Simulation summary

BiTi3 (C2/c, no. 15), Zr-for-Ti substitution (Zr_Ti) (10-fold site), 1 out of 24
functional: HSE
density of states within about 0.4 eV of the Fermi level: 0.686 states/eV per atom

AgAu2RhMg4 (R-3m, no. 166)
functional: BEEF-vdW
density of states within about 0.4 eV of the Fermi level: 0.327 states/eV per atom

CoFeSi (Pnma, no. 62)
functional: HSE
density of states within about 0.4 eV of the Fermi level: 0.252 states/eV per atom
spin polarisation near the Fermi level: -16.85 %
largest spin moment on one atom: 3.023 μB

GaCu4Ge (Imma, no. 74)
functional: HSE
density of states within about 0.4 eV of the Fermi level: 0.184 states/eV per atom

HfLaBa2O6 (C2/m, no. 12), neutral Hf self-interstitial (Hf_i), supercell of 30 atoms
functional: BEEF-vdW
remark: doubtful: the average over energy may be far from the value at the Fermi level itself, and can even change the other way
density of states within about 0.4 eV of the Fermi level: 0.091 states/eV per atom

Co2Hf (Fd-3m, no. 227), neutral Co antisite on the Hf site (Co_Hf), supercell of 24 atoms
functional: WC
density of states within about 0.4 eV of the Fermi level: 1.347 states/eV per atom
spin polarisation near the Fermi level: -33.46 %
net spin moment of the cell: 11 μB
largest spin moment on one atom: 1.113 μB

GaZnZr4 (I422, no. 97), neutral Zn self-interstitial (Zn_i), supercell of 24 atoms
functional: r²SCAN
density of states within about 0.4 eV of the Fermi level: 0.832 states/eV per atom

AlTaSe2S2 (P-1)
functional: LDA
density of states within about 0.4 eV of the Fermi level: 0.215 states/eV per atom

AgSc6Te2 (P-62m, no. 189)
functional: HISS
density of states within about 0.4 eV of the Fermi level: 0.664 states/eV per atom

FeHf2Si2 (C2/m, no. 12), Al-for-Si substitution (Al_Si) (next to 1 Fe, 7 Hf and 1 Si), 1 out of 12
functional: GGA-PBEsol
density of states within about 0.4 eV of the Fermi level: 0.566 states/eV per atom

Cu2MgSrSi2 (P-3m1, no. 164), Sn-for-Mg substitution (Sn_Mg), 1 out of 4
functional: LDA
density of states within about 0.4 eV of the Fermi level: 0.399 states/eV per atom

Zr3Ti3GaBi2 (P-62m)
functional: rSCAN
density of states within about 0.4 eV of the Fermi level: 0.469 states/eV per atom

BiSnAg (F-43m, no. 216), Hg-for-Ag substitution (Hg_Ag), 1 out of 8
functional: TM
density of states within about 0.4 eV of the Fermi level: 0.400 states/eV per atom

chalcocyanite (CuSO4)
functional: GGA-PBEsol
remark: not the ground state; doubtful: the moment doesn't fit the electron count, so bands are partly filled on this k-mesh
density of states within about 0.4 eV of the Fermi level: 0.268 states/eV per atom
spin polarisation near the Fermi level: -43.14 %
largest spin moment on one atom: 0.650 μB
measured: ordered moment = 0.8 μB (CuSO4 type, for Cu, neutron diffraction)

Ni6VTa (Pmm2, no. 25)
functional: r²SCAN
density of states within about 0.4 eV of the Fermi level: 0.721 states/eV per atom

NbTa3S8 (Immm, no. 71)
functional: r²SCAN
density of states within about 0.4 eV of the Fermi level: 0.493 states/eV per atom

1T-VTe2
functional: rVV10
density of states within about 0.4 eV of the Fermi level: 0.876 states/eV per atom
spin polarisation near the Fermi level: 61.90 %
largest spin moment on one atom: 1.353 μB

Pd2Co4Fe2Mn (P3m1, no. 156), Ni-for-Pd substitution (Ni_Pd) (site 2 of 2), doped with 12.5% nickel
functional: MS-PBEl
density of states within about 0.4 eV of the Fermi level: 0.785 states/eV per atom
spin polarisation near the Fermi level: -54.20 %
net spin moment of the cell: 69.6 μB
largest spin moment on one atom: 3.431 μB

PtNi5Co2Fe8 (Fmm2, no. 42), closely spaced dopants
functional: r²SCAN
density of states within about 0.4 eV of the Fermi level: 0.734 states/eV per atom
spin polarisation near the Fermi level: -63.43 %
net spin moment of the cell: 60.88 μB
largest spin moment on one atom: 3.080 μB
interaction energy of the pair (negative for attraction): 0.040 eV

Ti8Al2C3N3 (P-3m1), O substituting for N (site 2 of 2), 16.7% O
functional: BLYP
density of states within about 0.4 eV of the Fermi level: 0.383 states/eV per atom

ZrTiSi (P4/nmm), neutral Zr-on-Ti antisite, 24-atom cell
functional: GGA-PBEsol
density of states within about 0.4 eV of the Fermi level: 0.811 states/eV per atom

Ca2Ni3GaSi4 (P-4m2)
functional: GGA-PBEsol
density of states within about 0.4 eV of the Fermi level: 0.399 states/eV per atom

Rh3WMg2 (P4/mmm, no. 123), neutral O interstitial defect (O_i), supercell of 24 atoms
functional: r2SCAN+rVV10
density of states within about 0.4 eV of the Fermi level: 0.574 states/eV per atom

WVGeSi3 (P4mm, no. 99), As-for-Ge substitution (As_Ge), 1 out of 4
functional: r2SCAN+rVV10
density of states within about 0.4 eV of the Fermi level: 0.283 states/eV per atom

Mn4GeS8 (R-3m, no. 166), neutral Ge self-interstitial (Ge_i), supercell of 26 atoms
functional: HSE
density of states within about 0.4 eV of the Fermi level: 0.239 states/eV per atom
spin polarisation near the Fermi level: 84.65 %
net spin moment of the cell: 30.09 μB
largest spin moment on one atom: 4.304 μB

RuMoTaTi (F-43m, no. 216)
functional: HSEsol
density of states within about 0.4 eV of the Fermi level: 0.585 states/eV per atom

Zr2Br5Cl (Amm2, no. 38), Ti-for-Zr substitution (Ti_Zr), 1 out of 8
functional: rVV10
remark: doubtful: the moment doesn't fit the electron count, so bands are partly filled on this k-mesh
density of states within about 0.4 eV of the Fermi level: 0.536 states/eV per atom
spin polarisation near the Fermi level: 11.62 %
net spin moment of the cell: 0.825 μB
largest spin moment on one atom: 0.685 μB

Ag2Pd9Cr (P4/mmm, no. 123), Li-for-Pd substitution (Li_Pd) (site 1 of 4), 1 out of 18
functional: GGA-PBEsol
remark: not the ground state
density of states within about 0.4 eV of the Fermi level: 1.003 states/eV per atom
spin polarisation near the Fermi level: 20.15 %
net spin moment of the cell: 5.488 μB
largest spin moment on one atom: 2.672 μB

Hf2Zr2S5Te3, P substituting for S (site 3 of 5) in a sheet, 1 in 15
functional: r²SCAN
density of states within about 0.4 eV of the Fermi level: 0.105 states/eV per atom

PtFe4Mo (F-43m, no. 216), neutral vacancy on the Mo sublattice (V_Mo), supercell of 24 atoms
functional: rMS-RPBEl
remark: doubtful
density of states within about 0.4 eV of the Fermi level: 0.787 states/eV per atom
spin polarisation near the Fermi level: -12.72 %
net spin moment of the cell: 34.01 μB
largest spin moment on one atom: 2.346 μB

SnTiHf2Te8 (P2/m, no. 10)
functional: rev-vdW-DF2
density of states within about 0.4 eV of the Fermi level: 0.440 states/eV per atom

Pd3NaSi2 (Imm2, no. 44), neutral vacancy on the Na sublattice (V_Na) (site 1 of 2), supercell of 36 atoms
functional: r2SCAN+SOC
density of states within about 0.4 eV of the Fermi level: 0.231 states/eV per atom